Computed values

compound; symmetry; case; method; remark; result
(0 1 0)-oriented orthorhombic U3Co2Ni4 surface; Cmcm; slab: large; r2SCAN; -; "adsorption energy of H by r2SCAN -0.93 eV; adsorption energy of CO by r2SCAN -2.482 eV; adsorption energy of H less that of CO by r2SCAN 1.55 eV"
Lu2Ni4SiP3; P4mm; (103) surface; r2SCAN; -; "adsorption energy of H by r2SCAN -0.44 eV; adsorption energy of S by r2SCAN -2.468 eV; adsorption energy of H less that of S by r2SCAN 2.03 eV"
Ac3Rh2; R-3c; (01-12) surface; r2SCAN; -; "adsorption energy of H by r2SCAN -0.70 eV; adsorption energy of S by r2SCAN -2.972 eV; adsorption energy of H less that of S by r2SCAN 2.27 eV"
(2 1 1)-oriented tetragonal Zr3Ge2 surface; P4/mbm; -; r2SCAN; -; adsorption energy of H by r2SCAN -1.33 eV
(1 1 1)-oriented L12 Fe3Ga surface; Pm-3m; slab: large; r2SCAN; -; "adsorption energy of H by r2SCAN -1.00 eV; adsorption energy of CH3 by r2SCAN -0.04 eV; adsorption energy of H less that of CH3 by r2SCAN -0.95 eV"
(0 0 1)-oriented tetragonal Ta11Ru4 surface; P42/mnm; -; r2SCAN; -; adsorption energy of H by r2SCAN -1.256 eV
(1 1 0)-oriented orthorhombic Ti2NbSn surface; Cmcm; -; r2SCAN; -; adsorption energy of H by r2SCAN -1.194 eV
Mg2Ir5ZnB2; P4/mbm; (110) surface; r2SCAN; -; "adsorption energy of H by r2SCAN -0.98 eV; adsorption energy of CO by r2SCAN -2.464 eV; adsorption energy of H less that of CO by r2SCAN 1.48 eV"
(1 0 0)-oriented rocksalt TaC surface; -; -; r2SCAN; -; "adsorption energy of H by r2SCAN -0.03 eV; adsorption energy of Cl by r2SCAN -1.55 eV; adsorption energy of H less that of Cl by r2SCAN 1.52 eV"
(1 0 5)-oriented tetragonal Mn2Pd3 surface; I4/mmm; -; r2SCAN; -; "adsorption energy of H by r2SCAN -0.46 eV; adsorption energy of O by r2SCAN -0.14 eV; adsorption energy of H less that of O by r2SCAN -0.33 eV"
GdIrGe; Pnma; (101) surface; r2SCAN; -; "adsorption energy of H by r2SCAN -0.85 eV; adsorption energy of CO by r2SCAN -2.486 eV; adsorption energy of H less that of CO by r2SCAN 1.64 eV"
orthorhombic Sc4Sb3Se; Cmmm; -; r2SCAN; +0.22 eV on another face; adsorption energy of H by r2SCAN 0.50 eV
(1 0 0)-oriented tetragonal Y7Sn3C2 surface; I4/mmm; -; r2SCAN; -; adsorption energy of H by r2SCAN -1.153 eV
(0 1 0)-oriented monoclinic Cu4AuZn surface; P21/m; -; r2SCAN; -; "adsorption energy of H by r2SCAN -0.19 eV; adsorption energy of S by r2SCAN -1.30 eV; adsorption energy of H less that of S by r2SCAN 1.12 eV"
perovskite CaRhO3; Pnma; (010) surface; r2SCAN; -; adsorption energy of H by r2SCAN -1.67 eV
(0 0 1)-oriented tetragonal Sc2OsSn surface; P4/mmm; -; r2SCAN; -; "adsorption energy of H by r2SCAN -0.497 eV; adsorption energy of CO by r2SCAN -2.68 eV; adsorption energy of H less that of CO by r2SCAN 2.18 eV"